Within LDA, LiFeSSe (P3m1) is found to have a lowest optical phonon at the zone centre (negative if imaginary) of 83.82 cm⁻¹.